Computed values

Crystal, Space group, Case, Theory, Remark, Isotropic hyperfine interaction with the ²⁹Si nucleus [MHz], Anisotropic part b of the silicon-29 hyperfine interaction (where A∥ = a + 2b) [MHz]
diamond cubic Si, Fd-3m, "silicon vacancy neighboring interstitial lithium (Vac_Si–Li_i), charge +1, spin 1, about C3v symmetry, nucleus: Si with 3 Si at 2.35 to 2.36 Å, 3.93 Å from the atom with the most spin", PBEsol on HSE06 geometries, "rough, as it's sensitive to the k-mesh; the isotropic part lacks core polarization", -1.59, 1.74
zircon-type HfSiO4, -, "lanthanum substitutional on hafnium neighboring interstitial hydrogen (La_Hf–H_i), charge +1, spin 1/2, about C1 symmetry, nucleus: Si with 4 O at 1.60 to 1.65 Å, 1.65 Å from the atom with the most spin", DD-PBE0 on HSE06 geometries, the defect's images may have set the spin's place; the isotropic part lacks core polarization, 24.8, -0.98
4H-SiC, P63mc, "iridium substitutional on silicon (Ir_Si), 4H polytype, charge 0, spin 1/2, on the hexagonal site of Si, about Cs symmetry, nucleus: Si with 4 C at 1.88 to 1.89 Å, 3.11 Å from the atom with the most spin", r2SCAN on HSE06 geometries, the isotropic part lacks core polarization, -30.1, -1.62
beta-Si3N4, P63/m, "vanadium substitutional on silicon, charge -2, spin 3/2, about Cs symmetry, nucleus: Si with 4 N at 1.64 to 1.77 Å, 2.98 Å from the atom with the most spin", PBEsol on HSE06 geometries, the isotropic part lacks core polarization, -8.25, -0.37
zinc-blende SiGe, F-43m, "interstitial vanadium (V, which isn't a vacancy), an ordered alloy, charge +1, spin 2, about Td symmetry, nucleus: Si with 4 Ge at 2.40 Å, 4.62 Å from the atom with the most spin, mean of 12 alike", DD-PBE0 on HSE06 geometries, the ground state is unsure; a mean over unlike nuclei or directions; the isotropic part lacks core polarization, -3.20, -0.07